{"formula": "orthorhombic Zr₂TaNb₂N₅", "sg": "Imm2, orthorhombic", "case": "+1% uniaxial strain along [100]", "xc": "SevenNet-l3i5 (machine-learned potential)", "E_strained − E_unstrained [meV per atom]": 0.719, "uniaxial stress (+ tensile, − compressive) [GPa]": 2.030}
{"formula": "tetragonal CdHgSnS₄", "sg": "I4̄, tetragonal", "xc": "DFT-PBE", "remark": "without LO-TO splitting", "highest-frequency Γ mode without LO–TO splitting [cm-1]": 316}
{"formula": "LuCuNI", "sg": "P3m1", "xc": "DFT-PBE", "lowest optical phonon frequency at Γ (imaginary shown as negative) [cm-1]": 43.82}
{"formula": "trigonal Si₇C", "sg": "P3m1, trigonal", "case": "+1.6% uniaxial strain along [11-20]", "xc": "PET-MAD-S 1.6 (machine-learned potential)", "E_strained − E_unstrained [meV per atom]": 2.059, "uniaxial stress (+ tensile, − compressive) [GPa]": 2.330}